DFT results

Compound; Space group; Functional; Hole effective mass mh* in the (001) plane [m0]; Hole effective mass along the c axis [m0]
Bi₂CdPtO₆; R3; r2SCAN; 1.9; 4.4